Computed values

MnSiF6 (space group R-3) (at 300 K) was studied in r²SCAN+U, where its phonon thermal conductivity equals 3.2 W/m-K, its lattice contribution to thermal conductivity in the isotopically pure limit equals 3.2 W/m-K, its phonon thermal conductivity for a grain size of 100 nm equals 2.5 W/m-K, its lattice contribution to the thermal diffusivity equals 1.2 mm²/s, its CV equals 2.64 MJ/(m³ K) and its anharmonic phonon linewidth as a percentage of phonon frequency (weighted by heat capacity) equals 3.3.